{"formula": "CaNi(CO3)2", "sg": "R-3", "xc": "r²SCAN+U", "remark": "without LO-TO splitting", "ω_max(Γ) [1/cm]": 1437}